Computed values

Within PBE, WSiGe [Pmmn] (2 + 2 superlattice) is found to have an average distance from Ge to its 10 nearest neighbors of 2.713 angstrom.